Calculated properties

Task: estimate the HISS result for a Si vacancy near the interface of SiO2 on the (11-20) face of 4H-SiC (0.7 Å into the 4H-SiC from interface 1, at a site bonded to 3 C + 1 O) (remark: one site in one model; the defect moves or rebonds away from this site; includes a wider rearrangement of the stack; its rebonding leaves an atom further out short of a bond; the same calculation in HSE06 missed its lab check).
Answer: transition level above valence band of 4H-SiC (+1/-1) 3.32 eV and transition level above valence band of 4H-SiC (-1/-3) 3.55 eV